Computed values

Q: What does rev-vdW-DF2 give for SiHMe3 adsorbed on Ru(0001), with a quarter layer of O in hcp hollows (2×2) (adsorbed as the whole molecule, 0.99 per square nanometre) (remark: at best metastable, as a reacted form is lower in r2SCAN+rVV10)?
A: The shortest H-Ru bond length between adsorbate and surface is 1.77 Å.